DFT (r2SCAN) run on Sr2PdTiO6 [I4/m, No. 87] finished: pressure coefficient of the band gap dE_g/dP = 17.2 meV/GPa, calculated bandgap volume deformation potential αV = -3.09 eV, calculated rate of change of the minimum vertical gap with the natural logarithm of volume = -3.17 eV, bulk modulus −V(∂P/∂V) = 180 GPa
DFT (r2SCAN) run on Ca5MgNi4 [C2/m, No. 12] finished: mean Ca Bader volume = 22.5 Å3, mean Mg Bader volume = 9.3 Å3, mean Ni Bader volume = 32.3 Å3